| Compound | Symmetry | Case | Theory | Average volume per atom [Å3/atom] |
|---|---|---|---|---|
| Ta4Pt5Pd | P4/mmm | - | r²SCAN+SOC | 15.9 |
| BaCrS2 | P4/nmm | +3% biaxial strain in the (001) plane | MACE-MPA-0 (machine-learned potential) | 25.8 |